DFT results

low-density amorphous InGaZnO4 (5.24 g/cm³), O atom (bonded to 2 In and 1 Ga; 1.94 Å from the defect) at an O vacancy (charge +2; the missing O was bonded to 1 In and 2 Ga; nearest metals Ga at 1.9 Å, Ga at 2.0 Å, In at 2.6 Å, In at 3.0 Å and Zn at 3.5 Å) by r²SCAN (remark: such values missed their lab check; a learned potential made the glass) => quadrupole coupling C_Q of ¹⁷O 5.63 MHz, field-gradient asymmetry η 0.32